Simulation summary

PBEsol gives NbV3Ir4 [I4/mmm] a DOS within ~0.4 eV of E_F of 1.030 states/eV per atom.
r²SCAN+D3(BJ) gives Ta3TeS [Cmcm] a DOS within ~0.4 eV of E_F of 0.574 states/eV per atom and an E_mix (ref. Ta3Te2 and Ta3S2, both I4/mmm) of -7.233 meV atom⁻¹.